crystal, space group, system, functional, remark, lattice thermal conductivity at 300 K with a boundary scattering length of 20 nm [W/m-K], lattice thermal conductivity at 300 K with a boundary scattering length of 100 nm [W/m-K], lattice thermal conductivity at 300 K with a boundary scattering length of 1000 nm [W/m-K]
4H-silicon carbide, P6₃mc, "iridium-on-carbon substitution, 4H polytype, quasi-cubic (k) C site, charge +1, no free-carrier scattering, 1e20 defects/cm³, averaged over directions", HSE06 (partly with r2SCAN force constants) + T-matrix and Boltzmann transport, "the same calculation in r2SCAN missed its lab check on dopants that give free carriers; the defect's scattering is probably a little low; from a small supercell, whose images affect the defect strongly", 25.3, 55.0, 91.9